At the r2SCAN+rVV10 level, Mg:Hf0.5Zr0.5O2 in the antipolar Pbca phase, 3.12 cation% Mg, with compensating V_O on 1.56% of O sites (in-plane cell vectors of the polar phase's (001) plane scaled by -1% biaxial strain, own orientation of lowest energy, one special quasi-random Zr16Hf15MgO63 cell) shows a mean Bader charge on Mg atoms of 1.77 e, a mean Bader charge on Hf atoms of 2.72 e, a mean Bader charge on Zr atoms of 2.69 e and a mean Bader charge on O atoms of -1.36 e.